Calculated properties

With PBEsol, we obtain for the (11-20) surface of Hg2Se2Te3Zn3 in No. 160 (8.6-Å-thick slab) an EA of 4.25 eV.

Calculations on the (100) surface of MgPb4Se5 in No. 12 (18.3-Å-thick slab) with LDA yield an EA of 3.88 eV.

With r2SCAN+SOC, we obtain for the (001) surface of AgNO3 in No. 18 (10.2-Å-thick slab) an EA of 4.20 eV.

Calculations on the (110) surface of chalcopyrite AgGaS2 in No. 122 (4.0-Å-thick slab) with PBEsol yield an EA of 3.78 eV.

With LDA, we obtain for the (11-20) surface of Ca2NBr in R-3m (7.3 Å film) an EA of 2.23 eV.

With r²SCAN, we obtain for the (001) surface of CaMgS2 in Cmcm (10.9 Å film) an EA of 1.66 eV.

Calculations on the (11-20) surface of AsKO6Se in No. 149 (9.7-Å-thick slab) with r²SCAN yield an EA of 4.90 eV.

With PBEsol, we obtain for the (11-20) surface of Cd3Mg2SeTe4 in No. 160 (4.5-Å-thick slab) an EA of 3.42 eV.

With r²SCAN, we obtain for the (010) surface of In3AlN2As2 in Cm (3.6 Å film) an EA of 3.68 eV.

With HSE06, we obtain for the (100) surface of α-FSY (3.7-Å-thick slab) an EA of 2.85 eV.

With TM, we obtain for the (010) surface of Rh2O3(II)-type Ga2O3 (10.0-Å-thick slab) an EA of 5.50 eV. As measured, Ga2O3 (β) has an electron affinity of 4 eV (bulk).

With LAK, we obtain for the (110) surface of BiLaO2Se in No. 11 (10.3-Å-thick slab) an EA of 2.84 eV.

With PBEsol, we obtain for the (11-20) surface of LiNbO3-type MgO3Sn (10.5-Å-thick slab) an EA of 5.66 eV.

Calculations on a two-dimensional structure of As2SSe2 in No. 166 (thickness of 2 layers) with PBEsol+D3(BJ) yield an EA of 4.54 eV.

Calculations on the (11-20) surface of AlAs3Ga3Sb in No. 160 (8.2-Å-thick slab) with HSE06 yield an EA of 3.82 eV.

Calculations on a two-dimensional structure of Hf2PtSe4Te2 with LDA (remark: doubtful) yield an EA of 4.86 eV.

With GAM, we obtain for a two-dimensional structure of I2Mg in No. 156 (thickness of 4 layers) an EA of 2.72 eV.

With LDA, we obtain for a two-dimensional structure of Hf3S2Se2Te2 in No. 5 (thickness of 2 layers) an EA of 5.26 eV.

Calculations on the (11-20) surface of Ga5N2P2Sb in No. 160 (5.5-Å-thick slab) with r²SCAN yield an EA of 4.44 eV.

With HSE06, we obtain for the (010) surface of AgCdInSe3 in Cm (8.5 Å film) an EA of 4.16 eV.

Calculations on the (110) surface of MgMnF4 in C2/c (9.2 Å film) with r2SCAN+rVV10 yield an EA of 2.30 eV.

With LDA, we obtain for the (010) surface of CaRb2Se4Zn2 in No. 12 (6.2-Å-thick slab) an EA of 3.25 eV.

Calculations on the (001) surface of KAl2NbO6 in C2/c (11.3 Å film) with TASK yield an EA of 2.26 eV.

With r2SCAN+D3(BJ)-ATM+SOC, we obtain for the (10-11) surface of A-La2O3 (8.9-Å-thick slab) an EA of 0.71 eV. In experiments on La2O3 (P-3m1), the electron affinity is 1.9 eV.